* WRh3 (P6_3/mmc), Hf_W defect, on 1 of 6 sublattice sites: PBEsol (remark: doubtful: the average over energy may be far from the value at the Fermi level itself, and can even change the other way) electronic density of states near the Fermi level (within about 0.4 eV) 0.662 states/eV per atom
* HfZr2C2N (P3m1): PBEsol electronic density of states near the Fermi level (within about 0.4 eV) 0.184 states/eV per atom
* HfPt2Ni (P4/mmm), Sc substituting for Hf, 1 in 8: SOGGA (remark: doubtful) electronic density of states near the Fermi level (within about 0.4 eV) 0.259 states/eV per atom
* GeSnS2Te2 (C2/m): vdW-DF-C09 electronic density of states near the Fermi level (within about 0.4 eV) 0.420 states/eV per atom
* MAX-phase Ti2GaN, Hf_Ti defect, on 1 of 16 sublattice sites: HSE06 electronic density of states near the Fermi level (within about 0.4 eV) 0.312 states/eV per atom
* SrPdSi (P2_13): HSE12s electronic density of states near the Fermi level (within about 0.4 eV) 0.244 states/eV per atom
* PtNi3Al4 (I4/mmm), Va_Pt⁰ defect, 32 atoms/cell: SG4 electronic density of states near the Fermi level (within about 0.4 eV) 0.439 states/eV per atom
* SrNiAl2 (R3m): HSEsol electronic density of states near the Fermi level (within about 0.4 eV) 0.458 states/eV per atom
* MgTiPt6 (P4/mmm), Nb_Ti defect, on 1 of 4 sublattice sites: r2SCAN+SOC electronic density of states near the Fermi level (within about 0.4 eV) 0.542 states/eV per atom
* A15 Nb3Si, Bi_Si defect, 6.25% Bi substitution: HISS electronic density of states near the Fermi level (within about 0.4 eV) 0.729 states/eV per atom
* Mg8Pd2Ag4SnSi (C2/m): r2SCAN electronic density of states near the Fermi level (within about 0.4 eV) 0.271 states/eV per atom
* D019 WIr3, Rh_W defect, on 1 of 6 sublattice sites: PBEsol electronic density of states near the Fermi level (within about 0.4 eV) 0.709 states/eV per atom
* MgAu6Zn5 (C2/m), neutral C interstitial, 24-atom cell: HSE06 electronic density of states near the Fermi level (within about 0.4 eV) 0.230 states/eV per atom
* Sc4PdGa3 (Pmm2): r2SCAN+SOC electronic density of states near the Fermi level (within about 0.4 eV) 0.693 states/eV per atom
* FeCo3B4 (Pm), Cu_Co defect (site 3 of 3), 8.33% Cu substitution: r2SCAN+rVV10 electronic density of states near the Fermi level (within about 0.4 eV) 0.369 states/eV per atom, spin polarization near E_F -15.38 %, net μ_spin per cell 3.625 Bohr magnetons, maximum local spin moment 1.667 Bohr magnetons
* TaCo2Ni (P4/mmm), Va_Ni⁰ defect, 32 atoms/cell: r2SCAN+rVV10 electronic density of states near the Fermi level (within about 0.4 eV) 0.423 states/eV per atom, spin polarization near E_F -62.28 %, net μ_spin per cell 6.871 Bohr magnetons, maximum local spin moment 0.671 Bohr magnetons